We ran HSE06 on a vacancy on the O sublattice complexed with F on the O site in θ-alumina (No. 12) (charge 0, spin 1/2, on the O site with 3 Al at a mean 1.83 Å and the O site with 3 Al at a mean 1.79 Å, about C1 symmetry, nucleus: Al with 3 O at 1.78 to 1.84 Å and 1 Al at 2.46 Å, 2.46 Å from the atom with the most spin) (remark: the isotropic part lacks core polarization) and found that its isotropic ²⁷Al hyperfine coupling a is 276 MHz and its axial ²⁷Al hyperfine coupling b (A∥ = a + 2b) is 19.4 MHz. We ran harmonic transition-state theory on RPBE//rev-vdW-DF2 on the reaction Si3H8* → SiH3SiH2* + SiH3* on Si-terminated Mo3Si(110) precovered with 3.0 CO per nm² (1.35 nm² cell) and found that its log10 of the reaction probability per collision from the gas (300 °C, if the layer doesn't block it) is -2.6. When the reaction B-N + H2S → B-SH + H-N of one molecule with one B-N bond in amorphous sp²-BN (for one representative 1.51 Å B–N bond, attacked B coordinated by 3 N, leaving N by 3 B, at 102° and 125° to the breaking bond) is calculated with rev-vdW-DF2 on r²SCAN+rVV10 geometries (remark: the same calculation in r2SCAN+rVV10 missed its lab check on reaction energies; the glass is a bond-switching model; other bonds change too), the reaction energy (from the free gas and the empty glass, negative if favourable) is 0.92 eV. We ran rev-vdW-DF2 on solid Mg2(NiPr2)2(tBu)2 (P21/c molecular crystal with 4 formula units in the primitive unit cell) and found that its density is 1.025 g/cm³ and its lattice constant along the unique axis is 12.485 Å.